* Ta2Mo2CN3 (space group Pm): PBEsol (remark: without LO-TO splitting) highest-frequency Γ mode without LO–TO splitting 694 1/cm
* As<sub>4</sub>Se<sub>5</sub> (space group P2<sub>1</sub>/m), under an applied pressure of 3 GPa: rVV10 (remark: without LO-TO splitting) highest-frequency Γ mode without LO–TO splitting 236 1/cm
* NiFeZrSi<sub>2</sub> (space group I-4m2): optPBE-vdW (remark: without LO-TO splitting) highest-frequency Γ mode without LO–TO splitting 485 1/cm
* RuLaNAs (space group P4/nmm): PBEsol (remark: without LO-TO splitting) highest-frequency Γ mode without LO–TO splitting 643 1/cm
* GaPd<sub>2</sub>AlSr (space group I-4m2): PET-OMAD-S (machine-learned potential) (remark: without LO-TO splitting) highest-frequency Γ mode without LO–TO splitting 259 1/cm
* TlCs<sub>2</sub>Cl<sub>3</sub> (space group Immm), -1.5% isotropic strain within the (001) plane: PET-OMAD-S+D3(BJ) (machine-learned potential) (remark: without LO-TO splitting) highest-frequency Γ mode without LO–TO splitting 152 1/cm
* RuCrZrTa (space group P4mm): PBEsol (remark: without LO-TO splitting) highest-frequency Γ mode without LO–TO splitting 265 1/cm
* Ti4RhPd (space group P4/mmm), -1% biaxial strain in the (001) plane: PET-OMat-S (machine-learned potential) (remark: without LO-TO splitting) highest-frequency Γ mode without LO–TO splitting 323 1/cm
* Al<sub>5</sub>Cu (space group Pmmm): EAM (force field) (remark: without LO-TO splitting) highest-frequency Γ mode without LO–TO splitting 291 1/cm
* AlGaP<sub>2</sub> (space group P-4m2), under an applied pressure of 1.5 GPa: r2SCAN (remark: without LO-TO splitting) highest-frequency Γ mode without LO–TO splitting 449 1/cm
* ZnHg<sub>3</sub>S<sub>2</sub>Te<sub>2</sub> (space group Pmm2), -2.4% isotropic strain within the (001) plane: PBEsol (remark: without LO-TO splitting) highest-frequency Γ mode without LO–TO splitting 264 1/cm
* Ti<sub>3</sub>S<sub>5</sub>Se (space group P3m1): r2SCAN+D3(BJ) (remark: without LO-TO splitting) highest-frequency Γ mode without LO–TO splitting 396 1/cm
* VNb<sub>5</sub> (space group Cmmm): MACE-MPA-0 (machine-learned potential) (remark: without LO-TO splitting) highest-frequency Γ mode without LO–TO splitting 219 1/cm
* InCuSiO<sub>4</sub> (space group Imma): PBEsol (remark: without LO-TO splitting) highest-frequency Γ mode without LO–TO splitting 922 1/cm
* RhSr<sub>2</sub> (space group Fm-3m): PBEsol (remark: without LO-TO splitting) highest-frequency Γ mode without LO–TO splitting 127 1/cm
* 3R-GaSe, +1% strain applied along the [1-100] axis: LDA (remark: without LO-TO splitting) highest-frequency Γ mode without LO–TO splitting 311 1/cm; vs experiment: unstrained GaSe (γ, R3m): highest zone-centre phonon = 307.4 cm⁻¹ (single crystal, 298 K, A1 mode, Raman scattering)